Computed values

Q: What does SevenNet-0+D3(BJ) (machine-learned potential) give for Lu3InGaN5 (lutetium indium gallium nitride) (space group Imm2, No. 44)?
A: The V/N is 12.3 A^3/atom.